HSE06 gives a tungsten interstitial defect in ordered In0.25Al0.75As in P-43m (alloy with an ordered atomic arrangement) a nearest-neighbour distance dNN of W (neighbour: Al), charge +3 of 2.71 Å, a nearest-neighbour distance dNN of W (neighbour: Al), charge +2 of 2.59 Å, a nearest-neighbour distance dNN of W (neighbour: Al), charge +1 of 2.58 Å and a nearest-neighbour distance dNN of W (neighbour: Al), charge 0 of 2.56 Å.